Simulation summary

[r²SCAN] 4H-Ge, Pd at a substitutional site (site 2 of 2), 1 in 32 (remark: doubtful): energy of substitution = 0.61 eV
[r²SCAN+rVV10] tetragonal In2GaAlAs4 (space group I-42m, #121), Si substitutional on Ga, 1 in 5 (remark: doubtful): energy of substitution = 1.53 eV
[r²SCAN] C15 TiCo2 (space group Fd-3m), In substituting for Ti, 1 in 8: energy of substitution = 1.13 eV
[rVV10] trigonal TaSn4S6Se4 (space group P3m1, #156), Bi substitutional on Sn (site 2 of 4), 1 in 12: energy of substitution = 0.98 eV